TlHf9TaO21 in P-1, No. 2 by DFT-r2SCAN -> volume 12.1 Å³ per atom